We ran HSE06 on r²SCAN geometries on an In atom (neighbours O at 2.07, 2.10, 2.19, 2.20 and 2.28 Å; nearest metal Ga at 2.96 Å; 4.21 Å from the defect) at an O vacancy (charge +1; the missing O was bonded to 2 Ga and 1 Zn; nearest metals Ga at 1.9 Å, Zn at 1.9 Å, Ga at 1.9 Å, Ga at 3.1 Å and Ga at 3.3 Å) in amorphous In-Ga-Zn oxide (In:Ga:Zn = 1:2:1) (remark: not checked against measurements; a learned potential made the glass; the structure isn't a minimum in HSE06; this method's Ga and In couplings were 30 to 70% too small in two measured radicals; the isotropic part lacks core polarization; this form is never the stable one in HSE06) and found that its A_iso(¹¹⁵In) is 20.6 MHz, its principal ¹¹⁵In hyperfine coupling constant of least magnitude is 20.2 MHz, its ¹¹⁵In hyperfine interaction along the principal axis of second-strongest coupling is 20.4 MHz and its ¹¹⁵In hyperfine coupling tensor principal component (largest in magnitude) is 21.2 MHz.
When an In atom (neighbours O at 2.09, 2.18, 2.19, 2.25, 2.30 and 2.37 Å; nearest metal Ga at 3.03 Å; 3.36 Å from the defect) at an O vacancy (charge +1; the missing O was bonded to 1 In, 1 Ga and 1 Zn; nearest metals In at 2.2 Å, Ga at 2.5 Å, Zn at 2.6 Å, Zn at 2.7 Å and In at 3.4 Å) in amorphous In-Ga-Zn oxide (In:Ga:Zn = 3:2:1) is calculated with HSE06 on r²SCAN geometries (remark: not checked against measurements; a learned potential made the glass; it may ionize in a larger cell; this method's Ga and In couplings were 30 to 70% too small in two measured radicals; the isotropic part lacks core polarization; this form is never the stable one in HSE06), the A_iso(¹¹⁵In) is 280 MHz, the principal ¹¹⁵In hyperfine coupling constant of least magnitude is 279 MHz, the ¹¹⁵In hyperfine interaction along the principal axis of second-strongest coupling is 280 MHz and the ¹¹⁵In hyperfine coupling tensor principal component (largest in magnitude) is 283 MHz.
When an In atom (neighbours O at 2.08, 2.11, 2.11, 2.14, 2.26 and 2.27 Å; nearest metal Ga at 3.08 Å; 5.13 Å from the defect) at an O vacancy holding one H (charge 0; as H on metal; the missing O was bonded to 1 In, 1 Ga and 1 Zn; nearest metals Zn at 1.8 Å, Ga at 1.8 Å, In at 2.5 Å, Ga at 3.1 Å and Zn at 3.2 Å) in amorphous mixed oxide of indium, gallium and zinc in the atomic proportions 1:3:2 is calculated with r2SCAN (remark: not checked against measurements; a learned potential made the glass; this method's Ga and In couplings were 30 to 70% too small in two measured radicals; the isotropic part lacks core polarization; this form is never the stable one in HSE06), the A_iso(¹¹⁵In) is 77.5 MHz, the principal ¹¹⁵In hyperfine coupling constant of least magnitude is 74.3 MHz, the ¹¹⁵In hyperfine interaction along the principal axis of second-strongest coupling is 74.7 MHz and the ¹¹⁵In hyperfine coupling tensor principal component (largest in magnitude) is 83.4 MHz.
We ran HSE06 on r²SCAN geometries on an In atom (neighbours O at 2.10, 2.11, 2.12, 2.14 and 2.17 Å; nearest metal Ga at 3.13 Å; 4.79 Å from the defect) at an O vacancy (charge +1; the missing O was bonded to 2 Ga and 2 Zn; nearest metals Ga at 1.7 Å, Zn at 2.1 Å, Zn at 2.3 Å, Ga at 2.6 Å and Zn at 3.5 Å) in amorphous InGaZnO4 of low density (5.24 g/cm³) (remark: not checked against measurements; a learned potential made the glass; the structure isn't a minimum in HSE06; this method's Ga and In couplings were 30 to 70% too small in two measured radicals; the isotropic part lacks core polarization; this form is never the stable one in HSE06) and found that its A_iso(¹¹⁵In) is 135 MHz, its principal ¹¹⁵In hyperfine coupling constant of least magnitude is 131 MHz, its ¹¹⁵In hyperfine interaction along the principal axis of second-strongest coupling is 131 MHz and its ¹¹⁵In hyperfine coupling tensor principal component (largest in magnitude) is 143 MHz.
We ran r2SCAN on an In atom (neighbours O at 2.08, 2.12, 2.15, 2.20 and 2.23 Å; H at 2.22 Å; nearest metal Zn at 2.93 Å; 2.22 Å from the defect) at interstitial H (charge 0; as H on metal; nearest metals Zn at 1.7 Å, In at 2.2 Å, Zn at 2.3 Å, In at 2.6 Å and Zn at 2.9 Å) in amorphous In-Zn oxide (In:Zn = 1:1) (remark: a learned potential made the glass; the structure isn't a minimum in HSE06; this method's Ga and In couplings were 30 to 70% too small in two measured radicals; the isotropic part lacks core polarization; this form is never the stable one in HSE06) and found that its A_iso(¹¹⁵In) is -158 MHz, its principal ¹¹⁵In hyperfine coupling constant of least magnitude is -146 MHz, its ¹¹⁵In hyperfine interaction along the principal axis of second-strongest coupling is -164 MHz and its ¹¹⁵In hyperfine coupling tensor principal component (largest in magnitude) is -166 MHz.
When an In atom (neighbours O at 2.06, 2.11, 2.13, 2.23 and 2.25 Å; nearest metal In at 3.11 Å; 4.75 Å from the defect) at an O vacancy (charge +1; the missing O was bonded to 2 In and 1 Ga; nearest metals In at 1.5 Å, Ga at 2.6 Å, In at 2.7 Å, Zn at 3.2 Å and In at 4.7 Å) in amorphous mixed oxide of indium, gallium and zinc in the atomic proportions 4:1:1 is calculated with HSE06 on r²SCAN geometries (remark: not checked against measurements; a learned potential made the glass; this method's Ga and In couplings were 30 to 70% too small in two measured radicals; the isotropic part lacks core polarization; this form is never the stable one in HSE06), the A_iso(¹¹⁵In) is 37.5 MHz, the principal ¹¹⁵In hyperfine coupling constant of least magnitude is 36.2 MHz, the ¹¹⁵In hyperfine interaction along the principal axis of second-strongest coupling is 36.4 MHz and the ¹¹⁵In hyperfine coupling tensor principal component (largest in magnitude) is 39.9 MHz.
When an In atom (neighbours O at 2.01, 2.06, 2.23 and 2.25 Å; nearest metal Zn at 3.15 Å; 2.1 Å from the defect) at an O vacancy (charge +1; the missing O was bonded to 3 In and 1 Zn; nearest metals In at 1.9 Å, In at 2.1 Å, In at 2.7 Å, Zn at 2.7 Å and In at 3.6 Å) in amorphous In-Ga-Zn oxide (In:Ga:Zn = 5:1:3) is calculated with HSE06 on r²SCAN geometries (remark: not checked against measurements; a learned potential made the glass; it may ionize in a larger cell; this method's Ga and In couplings were 30 to 70% too small in two measured radicals; the isotropic part lacks core polarization; this form is never the stable one in HSE06), the A_iso(¹¹⁵In) is 503 MHz, the principal ¹¹⁵In hyperfine coupling constant of least magnitude is 465 MHz, the ¹¹⁵In hyperfine interaction along the principal axis of second-strongest coupling is 470 MHz and the ¹¹⁵In hyperfine coupling tensor principal component (largest in magnitude) is 574 MHz.
We ran r2SCAN on an In atom (neighbours O at 2.06, 2.06, 2.07 and 2.07 Å; nearest metal Ga at 3.18 Å; 4.78 Å from the defect) at an O vacancy (charge +1; the missing O was bonded to 1 In, 1 Ga and 1 Zn; nearest metals Ga at 1.9 Å, Zn at 2.3 Å, In at 2.6 Å, Zn at 3.0 Å and In at 3.5 Å) in amorphous mixed oxide of indium, gallium and zinc in the atomic proportions 4:2:3 (remark: not checked against measurements; a learned potential made the glass; it may ionize in a larger cell; this method's Ga and In couplings were 30 to 70% too small in two measured radicals; the isotropic part lacks core polarization; this form is never the stable one in HSE06) and found that its A_iso(¹¹⁵In) is 152 MHz, its principal ¹¹⁵In hyperfine coupling constant of least magnitude is 151 MHz, its ¹¹⁵In hyperfine interaction along the principal axis of second-strongest coupling is 151 MHz and its ¹¹⁵In hyperfine coupling tensor principal component (largest in magnitude) is 155 MHz.
We ran HSE06 on r²SCAN geometries on an In atom (neighbours O at 2.13, 2.16, 2.17, 2.17 and 2.26 Å; nearest metal Zn at 2.91 Å; 2.03 Å from the defect) at an O vacancy (charge +1; the missing O was bonded to 1 In and 2 Ga; nearest metals Ga at 1.8 Å, In at 2.0 Å, Ga at 2.2 Å, Zn at 3.4 Å and In at 3.6 Å) in amorphous mixed oxide of indium, gallium and zinc in the atomic proportions 2:1:1 (remark: not checked against measurements; a learned potential made the glass; this method's Ga and In couplings were 30 to 70% too small in two measured radicals; the isotropic part lacks core polarization; this form is never the stable one in HSE06) and found that its A_iso(¹¹⁵In) is 845 MHz, its principal ¹¹⁵In hyperfine coupling constant of least magnitude is 803 MHz, its ¹¹⁵In hyperfine interaction along the principal axis of second-strongest coupling is 810 MHz and its ¹¹⁵In hyperfine coupling tensor principal component (largest in magnitude) is 921 MHz.
When an In atom (neighbours O at 2.05, 2.06, 2.11, 2.19 and 2.27 Å; nearest metal Ga at 3.24 Å; 4.85 Å from the defect) at an O vacancy holding two H (charge +1; as H2; the missing O was bonded to 1 In and 2 Ga; nearest metals Ga at 1.9 Å, Ga at 2.2 Å, In at 2.4 Å, Ga at 3.3 Å and Ga at 3.6 Å) in amorphous In-Ga-O with In:Ga = 1:5 is calculated with LAK on r²SCAN geometries (remark: not checked against measurements; a learned potential made the glass; the isotropic part lacks core polarization; this form is never the stable one in HSE06), the A_iso(¹¹⁵In) is 144 MHz, the principal ¹¹⁵In hyperfine coupling constant of least magnitude is 141 MHz, the ¹¹⁵In hyperfine interaction along the principal axis of second-strongest coupling is 142 MHz and the ¹¹⁵In hyperfine coupling tensor principal component (largest in magnitude) is 148 MHz.
We ran HSE06 on r²SCAN geometries on an In atom (neighbours O at 2.04, 2.05, 2.07 and 2.14 Å; nearest metal In at 3.38 Å; 2.38 Å from the defect) at an O vacancy (charge +1; the missing O was bonded to 4 In; nearest metals In at 2.0 Å, In at 2.3 Å, In at 2.4 Å, In at 2.8 Å and In at 4.0 Å) in amorphous In2O3 (remark: not checked against measurements; a learned potential made the glass; it may ionize in a larger cell; this method's Ga and In couplings were 30 to 70% too small in two measured radicals; the isotropic part lacks core polarization; this form is never the stable one in HSE06) and found that its A_iso(¹¹⁵In) is 95.0 MHz, its principal ¹¹⁵In hyperfine coupling constant of least magnitude is 89.0 MHz, its ¹¹⁵In hyperfine interaction along the principal axis of second-strongest coupling is 90.0 MHz and its ¹¹⁵In hyperfine coupling tensor principal component (largest in magnitude) is 106 MHz.
When an In atom (neighbours O at 2.11, 2.12, 2.14, 2.17 and 2.27 Å; nearest metal Ga at 3.04 Å; 2.3 Å from the defect) at an O vacancy (charge +1; the missing O was bonded to 1 In, 2 Ga and 1 Zn; nearest metals Ga at 1.8 Å, Ga at 2.3 Å, In at 2.3 Å, Zn at 2.8 Å and Ga at 3.4 Å) in amorphous In-Ga-Zn oxide (In:Ga:Zn = 2:3:1) is calculated with HSE06 on r²SCAN geometries (remark: not checked against measurements; a learned potential made the glass; this method's Ga and In couplings were 30 to 70% too small in two measured radicals; the isotropic part lacks core polarization; this form is never the stable one in HSE06), the A_iso(¹¹⁵In) is 714 MHz, the principal ¹¹⁵In hyperfine coupling constant of least magnitude is 675 MHz, the ¹¹⁵In hyperfine interaction along the principal axis of second-strongest coupling is 677 MHz and the ¹¹⁵In hyperfine coupling tensor principal component (largest in magnitude) is 791 MHz.
We ran r2SCAN on an In atom (neighbours O at 2.11, 2.12, 2.14, 2.19 and 2.20 Å; nearest metal Ga at 2.91 Å; 2.12 Å from the defect) at an O vacancy (charge +1; the missing O was bonded to 1 In and 2 Ga; nearest metals Ga at 1.7 Å, In at 2.1 Å, Ga at 2.1 Å, Ga at 3.2 Å and In at 3.2 Å) in amorphous In-Ga-O with In:Ga = 3:1 (remark: not checked against measurements; a learned potential made the glass; this method's Ga and In couplings were 30 to 70% too small in two measured radicals; the isotropic part lacks core polarization; this form is never the stable one in HSE06) and found that its A_iso(¹¹⁵In) is 450 MHz, its principal ¹¹⁵In hyperfine coupling constant of least magnitude is 406 MHz, its ¹¹⁵In hyperfine interaction along the principal axis of second-strongest coupling is 410 MHz and its ¹¹⁵In hyperfine coupling tensor principal component (largest in magnitude) is 533 MHz.
When an In atom (neighbours O at 2.04, 2.09, 2.11, 2.15 and 2.32 Å; nearest metal Zn at 3.16 Å; 5.11 Å from the defect) at an O vacancy (charge +1; the missing O was bonded to 3 In and 1 Zn; nearest metals Zn at 1.7 Å, In at 2.1 Å, In at 2.4 Å, In at 2.7 Å and In at 3.4 Å) in amorphous mixed oxide of indium, gallium and zinc in the atomic proportions 3:1:2 is calculated with HSE06 on r²SCAN geometries (remark: not checked against measurements; a learned potential made the glass; it may ionize in a larger cell; this method's Ga and In couplings were 30 to 70% too small in two measured radicals; the isotropic part lacks core polarization; this form is never the stable one in HSE06), the A_iso(¹¹⁵In) is 86.0 MHz, the principal ¹¹⁵In hyperfine coupling constant of least magnitude is 85.0 MHz, the ¹¹⁵In hyperfine interaction along the principal axis of second-strongest coupling is 85.0 MHz and the ¹¹⁵In hyperfine coupling tensor principal component (largest in magnitude) is 88.0 MHz.
We ran HSE06 on r²SCAN geometries on an In atom (neighbours O at 2.07, 2.07, 2.11, 2.16 and 2.23 Å; nearest metal In at 3.21 Å; 4.39 Å from the defect) at an O vacancy holding one H (charge 0; as H on metal; the missing O was bonded to 3 In and 1 Ga; nearest metals Ga at 1.6 Å, In at 2.3 Å, In at 2.5 Å, In at 3.6 Å and Ga at 3.8 Å) in amorphous mixed oxide of indium, gallium and zinc in the atomic proportions 3:1:1 (remark: not checked against measurements; a learned potential made the glass; it may ionize in a larger cell; this method's Ga and In couplings were 30 to 70% too small in two measured radicals; the isotropic part lacks core polarization; this form is never the stable one in HSE06) and found that its A_iso(¹¹⁵In) is 131 MHz, its principal ¹¹⁵In hyperfine coupling constant of least magnitude is 128 MHz, its ¹¹⁵In hyperfine interaction along the principal axis of second-strongest coupling is 129 MHz and its ¹¹⁵In hyperfine coupling tensor principal component (largest in magnitude) is 135 MHz.
When an In atom (neighbours O at 2.09, 2.11, 2.12, 2.15 and 2.17 Å; nearest metal In at 3.13 Å; 4.98 Å from the defect) at an O vacancy (charge +1; the missing O was bonded to 1 In and 2 Zn; nearest metals Zn at 1.8 Å, In at 2.0 Å, Zn at 2.3 Å, In at 3.1 Å and In at 3.6 Å) in amorphous In-Zn-O with In:Zn = 5:1 is calculated with LAK on r²SCAN geometries (remark: not checked against measurements; a learned potential made the glass; it may ionize in a larger cell; the isotropic part lacks core polarization; this form is never the stable one in HSE06), the A_iso(¹¹⁵In) is 63.7 MHz, the principal ¹¹⁵In hyperfine coupling constant of least magnitude is 60.9 MHz, the ¹¹⁵In hyperfine interaction along the principal axis of second-strongest coupling is 61.3 MHz and the ¹¹⁵In hyperfine coupling tensor principal component (largest in magnitude) is 68.9 MHz.